1. Bi1 Sb3 Sc6 Te2 in C2: HSE06 hybrid DFT computed band gap 0.00 eV
2. As1 Ni6 Si1 in P4/mmm: PET-OMat-S (machine-learned potential) bulk modulus 203 GPa